Calculations on Ba2LaNbS6 (space group C2/m) (biaxially strained by +1.6% in the (001) plane) with WC yield an electron effective mass of 0.44 m0.

Calculations on ordered Zr0.25Ti0.75O2 (space group Pmmm) with revPBE (remark: doubtful) yield an electron effective mass of 0.99 m0.

Calculations on YGa2AlN4 (space group P3m1) with r²SCAN yield an electron effective mass of 0.24 m0.

With PBE+rVV10L, we obtain for NaNbSeS (space group P-6m2) (under uniaxial strain of -0.75% in the [0001] direction) an electron effective mass of 0.53 m0.

With GGA-PBE, we obtain for Cs2SnBr6 (space group Fm-3m) (on the lattice of Cs2SnI6) an electron effective mass of 0.70 m0.

With PBE+D3, we obtain for Na2CO3 (space group C2/m) (under uniaxial strain of +2% in the [001] direction) an electron effective mass of 0.61 m0.

With RPBE, we obtain for ordered In0.25Ga0.75N (space group P3m1) (keeping the InAl3N4 lattice) an electron effective mass of 0.15 m0.

With GLLB-SC, we obtain for Sn2S3O12 (space group R-3) an electron effective mass of 2.22 m0.

Calculations on CdSnSiGeO7 (space group P1) (under uniaxial strain of -1.2% in the [010] direction) with r²SCAN yield an electron effective mass of 0.32 m0.

With GGA-PBEsol, we obtain for HfZr3O8 (space group I-42m) (-0.75% biaxial strain in the (110) plane) an electron effective mass of 0.77 m0.

Calculations on monoclinic HfO2 (shear strain of +5.4% between the [001] and [010] directions) with optB88-vdW yield an electron effective mass of 1.57 m0.

With GGA-PBEsol, we obtain for Pb3Zr2SnO9 (space group P4mm) an electron effective mass of 0.34 m0.

With GGA-PBE, we obtain for Li7TaO6 (space group R3) (biaxially strained by +0.5% in the (0001) plane) (remark: doubtful) an electron effective mass of 2.54 m0.

Calculations on SnGeO2 (space group P4/nmm) (-0.8% biaxial strain in the (001) plane) with LDA (VWN) yield an electron effective mass of 0.28 m0.

Calculations on HfGeSi2O8 (space group I-4m2) with GGA-PBE yield an electron effective mass of 0.36 m0.

Calculations on ordered W0.75Mo0.25O3 (space group I4mm) (biaxially strained by +0.75% in the (100) plane) with GGA-PBEsol (remark: doubtful) yield an electron effective mass of 0.23 m0.